Formula & Symmetry & Method & Remark & Magnetic moment per atom [μB per atom] \\
\hline
MgMn$_2$Cl$_6$ & C2/m & MS-B86bl & not the ground state & 1.11 \\